Calculated properties

ωB97M-V//ωB97X-D3(BJ) gives the gas-phase dissociation VCl3(NMe2)⁻ → VCl3 + NMe2⁻ (remark: not checked against measurements) an energy of dissociation at 0 K of 5.19 eV.